Simulation summary

r2SCAN predicts that the rhodium gallium germanide Rh$_5$Ga$_4$Ge (P4/mmm, tetragonal) has a mean imaginary part of the interband dielectric function from 800 to 2500 nm of 29. r2SCAN+rVV10 gives La4Bi2AsN2 (C2/m) a mean imaginary part of the interband dielectric function from 800 to 2500 nm of 4.3.